First-principles data

Pd2CuIn (P4/mmm) was studied in DFT (r2SCAN), where its lowest optical phonon at the zone centre (negative if imaginary) equals 111.1 cm⁻¹, its resistivity from phonons at 300 K (in the basal plane) equals 9.805 μΩ cm, its resistivity from phonons at 300 K (along c) equals 5.595 μΩ cm, its electron-phonon coupling constant λ equals 0.166 and its electrons' mean free path at 300 K equals 23.75 nm.
Within rVV10, tetragonal Ti4MoCo3 (P4/mmm, No. 123) is found to have a formation energy of -0.33 eV/atom.
Within hybrid DFT (HSE06), RbAuH2I4 (I222) (remark: without LO-TO splitting) is found to have a highest zone-center phonon frequency of 658 cm-1.
Ta3Tl (P4/mmm) was studied in GAM, where its lowest optical phonon at the zone centre (negative if imaginary) equals 114.7 cm⁻¹.